Simulation summary

Sr2AlTaO6 (strontium aluminum tantalate) (P4/mmm, no. 123), initially P4/mmm, polymorph 2 by LDA (remark: doubtful: it includes the strain energy of another functional's geometry) -> ΔE relative to P4/mmm (form 1) 9.91 meV atom⁻¹
Co2MnGa (P4/mmm), started as P4/mmm (form 2) by RPA@PBEsol (remark: doubtful: it includes the strain energy of another functional's geometry) -> ΔE relative to P4/mmm (form 1) -15.59 meV atom⁻¹